Computed values

- (0001)-oriented Cu₃Te surface (space group R3̄m): r²SCAN E_surf 0.03 J m⁻²
- (103)-oriented BeIn₂S₄ surface (space group I4̄): r²SCAN E_surf 0.66 J m⁻²
- Sr32Ge7RuN32 (space group C2), (021) surface: r²SCAN E_surf 0.68 J m⁻²
- Na2Li3Fe5O10 (space group Pna21), (120) surface: r2SCAN+U+rVV10 (remark: may be polar) E_surf 1.45 J m⁻²
- CsBiMo2O8 (space group Pccm), (001) surface: r²SCAN E_surf 0.32 J m⁻²
- (021)-oriented KCu₅Si₃ surface (space group Cmcm): GGA-PBEsol E_surf 1.04 J m⁻²
- Mg(OH)Br (space group P3m1), (10-10) surface: r²SCAN E_surf 0.16 J m⁻²
- AgCuZnSnTe4 (space group I-4), (211) surface: r2SCAN+rVV10 E_surf 0.47 J m⁻²
- (101̄0)-oriented WCS surface (space group P6₃mc): r²SCAN E_surf 2.13 J m⁻²
- (100)-oriented CaYGaGeO₆ surface (space group P2₁): r2SCAN+rVV10 E_surf 1.67 J m⁻²
- (012)-oriented BaLaCuS₃ surface (space group Pnma): r²SCAN E_surf 0.60 J m⁻²
- Ba3CrN3 (space group P63/m), (10-12) surface, no spin: r²SCAN E_surf 0.62 J m⁻²
- Ag4Cd2Al3 (space group Amm2), (010) surface: r²SCAN E_surf 0.71 J m⁻²
- (0001)-oriented Ti₃Ir₂AlB₄ surface (space group P6₃/mmc): r²SCAN E_surf 2.31 J m⁻²
- (001)-oriented Na₄ZnWN₄ surface (space group I222): r²SCAN E_surf 0.71 J m⁻²
- (010)-oriented Cs₂SrF₄ surface (space group Pbam): r2SCAN+rVV10 E_surf 0.40 J m⁻²